Simulation summary

compound & symmetry & method & remark & magnetization M [μ_B/atom] \\
\hline
O48 Po1 Te15 & R-3 & r2SCANh & - & 0.00 \\
Ag7 Ga7 Rh1 S12 Te4 Zn1 & P1 & r²SCAN & the magnetic order is undecided & 0.00 \\
Ni1 Pb3 Pt1 & Pnma & r²SCAN & - & 0.00 \\
N3 O2 Rb1 Zr4 & P6₃/mmc & r²SCAN & - & 0.00 \\
Mo3 Na4 Te5 & P2₁/c & r²SCAN & - & 0.00 \\
uranyl metavanadate (UV₂O₈) & Pnma & r²SCAN & - & 0.00 \\
Ba3 O1 Te2 & Pnma & r2SCAN+rVV10 & - & 0.00 \\
Co5 Si1 Zr3 & P-3m1 & PBEsol & - & 0.00 \\